DFT results

With ωB97M-V/C-PCM//B3LYP-D4 with no outer waters and a literature proton hydration energy, we obtain for the formation of [Bi(C<sub>6</sub>H<sub>4</sub>O<sub>2</sub>)(H<sub>2</sub>O)<sub>3</sub>]⁺(aq) from [Bi(C<sub>6</sub>H<sub>5</sub>O<sub>2</sub>)(H<sub>2</sub>O)<sub>6</sub>]²⁺(aq) with release of H⁺ and 3 H<sub>2</sub>O into solution (ligand, in any protonation state: catecholate) (remark: the same calculation in ωB97M-V/SMD missed its lab check) an ionisation constant pKa at 25 °C of -10.6.
With r²SCAN with HSE06 band edges, we obtain for P-site Cl in zincblende BP (under the most favourable growth conditions for the dopant, Δμ_Cl = -1.41 eV and Δμ_P = -0.7 eV relative to the elemental phases) (remark: not checked against measurements) an E<sub>form</sub> at the VBM (q = -1) of 7.96 eV.
Calculations on Si-site Hg in zincblende Si<sub>0.5</sub>Ge<sub>0.5</sub> (an ordered alloy, charge -1, spin 1/2, about Cs symmetry, nucleus: Si with 4 Ge at 2.38 to 2.41 Å, 6.2 Å from the atom with the most spin) with PBEsol on HSE06 geometries (remark: sensitive to the k-mesh) yield a spin density integrated over the atom's Voronoi cell of 0.020 electrons.
With HSE06 ΔSCF on r²SCAN+rVV10 geometries, we obtain for a C atom (in C9H16HfN2; bonded to H, 2 C and Hf; one of 5 alike) of the adsorbed product of the step O-Hf(C5H5)(NMe2)2* + O → O-Hf(C5H5)(NMe2)(NMeCH2)* + OH (earlier: HfCp(NMe2)3 binds at O-H and loses NMe2 as HNMe2) on hydroxylated monoclinic HfO<sub>2</sub>(-111) surface (2.3 terminal OH/nm², 2.3 bridging OH/nm²) (adsorbate coverage of 0.76 per nm²) (remark: not checked against measurements; the product may have lower forms) a BE(C 1s) − BE(C 1s of C bonded to H, 2 C and Hf in gaseous HfCp(NMe2)3) of -0.31 eV.
Calculations on substitutional Y in cubic diamond (C) (charge 0, spin 1/2, about Cs symmetry, nucleus: C with 4 C at 1.51 to 1.54 Å, 3.6 Å from the atom with the most spin, mean of 2 alike) with r²SCAN on HSE06 geometries yield a spin density integrated over the atom's Voronoi cell of 0.009 electrons.
Calculations on the etch step (*P)2(*PF)GaF → the surface without it + GaF(g) (GaF leaving; once the site has reacted with 1 F2) on bare GaP(110) (1.25 nm² cell) with rev-vdW-DF2//r²SCAN+rVV10 (remark: not checked against measurements; a spin crossing wasn't calculated; a structure isn't fully relaxed; it's only for a move to another site; its electronic state is in doubt; the saddle may be that of another motion) yield a forward activation energy of 2.64 eV and an E<sub>a</sub>,rev (from the adsorbed products) of 1.17 eV.
Calculations on (W_Ga + H) near the a-SiO<sub>2</sub>/a-InGaZnO<sub>4</sub> interface (model 2) (within non-crystalline InGaZnO<sub>4</sub>, 1.8 Å from interface no. 1) with r²SCAN (remark: one site in one model; the passivant doesn't stay bonded at the defect; this method missed its lab check) yield a relaxed O-H bond length, charge +4 of 1.001 angstrom, a harmonic O-H stretch wavenumber, charge state +4 of 3019 cm⁻¹, an O-H stretching-mode wavenumber including anharmonicity, charge state +4 of 2629 cm⁻¹, a harmonic O-D stretch wavenumber at charge state +4 of 2197 cm⁻¹ and an O-D local vibrational mode (LVM) frequency with anharmonic correction, charge state +4 of 1995 cm⁻¹.
Calculations on an excess Rh atom in non-crystalline LaAlO<sub>3</sub> (average of the lowest-energy sites of the cells) with HSE06 on r²SCAN geometries (remark: not checked against measurements; a learned potential made the glass) yield a (2+/3+) level relative to the valence band maximum of 1.52 eV, a (+/2+) level relative to the valence band maximum of 2.19 eV and a (−/+) level relative to the valence band maximum of 3.45 eV.